Simulation summary

HSE06 ΔSCF on r2SCAN geometries gives an O atom (neighbours Ga at 1.85 Å (which has 4 O), Zn at 2.05 Å (5 O), Zn at 2.12 Å (5 O), In at 2.19 Å (5 O); 3.77 Å from the defect) at interstitial H (charge -1; as H on metal; nearest metals Zn at 1.6 Å, In at 1.9 Å, Zn at 2.6 Å, Ga at 3.0 Å and In at 3.3 Å) in non-crystalline InGaZnO₄ (remark: not checked against measurements; a learned potential made the glass; usually not the lowest form at this charge; without the cell's charged background, about 0.2 eV higher per unit of positive charge) a core-level O 1s binding-energy shift (relative to its element's mean in the defect-free film) of -0.05 eV.
r2SCAN+rVV10 predicts that the etch step (*O)3SiF + CH2F2(g) → (*O)2SiF2 + *OCH2F (CH2F2 breaking the Si-O back bond) on a-SiO₂ surface with OH coverage of 4.1 nm⁻² (central Si with r(Si–F) = 1.58 Å and r(Si–O) = 1.60, 1.61, 1.63 Å before reaction, scissile bond 1.63 Å, A_cell = 1.45 nm²) (remark: one patch of a glass that a learned potential made; one site of one small amorphous model; the reference surface relaxed to a lower form; the surface is metastable, as it has a lower form; charges from the smooth valence density) has a total Bader charge of the atoms that came from the gas (at the transition state) of -0.08 e and a total Bader charge of the atoms that came from the gas (with the products adsorbed) of -0.23 e.